Computed values

With r2SCAN, we obtain for Zn2SiO4 (space group I-42d) an energy separation between the two highest valence bands of 0.03 eV.